Within DFT-r2SCAN, the (001) surface of Sr<sub>16</sub>Sn<sub>7</sub>TeO<sub>32</sub> (P2/m, monoclinic) is found to have a surface energy of 0.8 J/m2.
Ba2ScGeO3 (P4/nmm) was studied in r2SCAN+rVV10, where its density equals 5.32 g/cm³, its cohesive energy equals 5.73 eV/atom and its states at Fermi level equals 0.194 per eV per atom.
Ca<sub>2</sub>La<sub>3</sub>Ge<sub>3</sub> (P6<sub>3</sub>/mcm, hexagonal) was studied in DFT-PBEsol, where its volume equals 28 Å³/atom.
The (100) surface plane of tetragonal SmNi3Ge3 (#139) (treated as non-magnetic) was studied in DFT-r2SCAN, where its work function equals 4.2 eV.